Calculations on Rb₇Pd₄O₈ (space group No. 12) with r2SCAN yield a mass density of 5.23 g/cc, a decomposition energy (negative if stable) of 58 meV atom⁻¹, an energy of cohesion of 3.40 eV per atom and an electronic density of states at the Fermi level N(EF) of 0.32 per eV per atom.
With r2SCAN, we obtain for CsSbCl6 (space group R-3) a mass density of 3.15 g/cc, a decomposition energy (negative if stable) of 14 meV atom⁻¹ and an energy of cohesion of 2.68 eV per atom.
With PBE, we obtain for LaLuNi₄B₄ (space group No. 5) a mass density of 7.82 g/cc, a decomposition energy (negative if stable) of 36 meV atom⁻¹, an energy of cohesion of 5.73 eV per atom and an electronic density of states at the Fermi level N(EF) of 0.51 per eV per atom.
With r2SCAN, we obtain for half-Heusler ScAuSn (space group F-43m) a mass density of 8.87 g/cc, a decomposition energy (negative if stable) of -167 meV atom⁻¹ and an energy of cohesion of 4.42 eV per atom.